DFT results

rVV10 gives TlF in #129 a computed smallest direct gap of 2.711 eV.

hybrid DFT (HSE06) predicts that MgGeP2O8 in #12 has a computed smallest direct gap of 5.647 eV.

hybrid DFT (HSE06) gives NaLuO2 in #194 a computed smallest direct gap of 5.302 eV.

DFT (LDA) predicts that MgHgO2 in R-3m has a computed smallest direct gap of 2.330 eV.

HSE06+D3(BJ) gives InAlS3 in #160 (+1.5% biaxial strain in the (0001) plane) a computed smallest direct gap of 2.752 eV.

hybrid DFT (HSE06) gives Ga2GeTe in #122 (+3% biaxial strain in the (001) plane, other dimensions held) a computed smallest direct gap of 0.531 eV, an energy relative to the unstrained cell of 16.77 meV/atom and a mean in-plane stress, positive in tension of 3.119 GPa.

DFT-PBEsol gives K2NiF4-type Ca2SiO4 (+1.5% shear strain between [001] and [100]) a computed smallest direct gap of 5.071 eV.

DFT-PBEsol predicts that Be2Mg2STe3 in P-4m2 has a computed smallest direct gap of 1.705 eV.

HISS predicts that Ga2In2TeS3Se2 in P1 has a computed smallest direct gap of 2.624 eV.

hybrid DFT (HSE06) predicts that In2Si2O7 in #12 has a computed smallest direct gap of 4.788 eV.

hybrid DFT (HSE06) predicts that B2PAs in #26 has a computed smallest direct gap of 1.806 eV.

hybrid DFT (HSE06) gives rhombohedral Al4C3 in #166 (+3% uniaxial strain along [11-20]) a computed smallest direct gap of 2.848 eV.